Calculated properties

NaLiNb2O6 (space group R3); PW91; orientationally averaged effective hole mass (harmonic average) 2.843 m_0
wurtzite GaP, uniaxial [1-100] strain of +1.5%, laterally clamped; PW91; orientationally averaged effective hole mass (harmonic average) 0.261 m_0 [measured: unstrained GaP (F-43m): hole mass 0.67 m_e (300 K)]
Mn2PI (space group Cm); DFT-r2SCAN (remark: doubtful); orientationally averaged effective hole mass (harmonic average) 0.513 m_0
SrIn2P2 (space group P6_3/mmc), +3% strain applied along the [0001] axis; DFT-PBE; orientationally averaged effective hole mass (harmonic average) 0.117 m_0
Hf3ZrO8 (space group Amm2), at the lattice parameters of Hf3TiO8; DFT-PBEsol; orientationally averaged effective hole mass (harmonic average) 1.130 m_0
TiSi4C5 (space group I-4m2); DFT-PBEsol; orientationally averaged effective hole mass (harmonic average) 0.621 m_0
tetragonal SrZrO3 (space group I4/mcm); DFT-r2SCAN; orientationally averaged effective hole mass (harmonic average) 2.294 m_0
InGaO3 (space group R-3), +2.4% biaxial strain parallel to (0001), zero out-of-plane strain; DFT-PBE; orientationally averaged effective hole mass (harmonic average) 2.457 m_0